Crystal  Space group  Functional  Remark  Most imaginary phonon frequency [cm-1]  Highest phonon frequency [cm-1]
NpB4H16  P42/nmc  r²SCAN+rVV10  has imaginary modes  -52  2656